GGA-PBEsol predicts that BiRuAl2O6 (R3) has a formation energy of -2.0 eV per atom.
PW91 predicts that triclinic Li₂BiAsF₁₂ (P-1, triclinic) (remark: doubtful: it includes the strain energy of another functional's geometry) has a formation energy of -2.2 eV per atom.
GGA-PBE gives trigonal ordered WSe₀.₅Te₁.₅ (P3m1, trigonal) (remark: doubtful: it includes the strain energy of another functional's geometry) a formation energy of -0.1 eV per atom.
LDA predicts that MoReS2Te2 (P-6m2) (remark: doubtful: it includes the strain energy of another functional's geometry) has a formation energy of -0.3 eV per atom.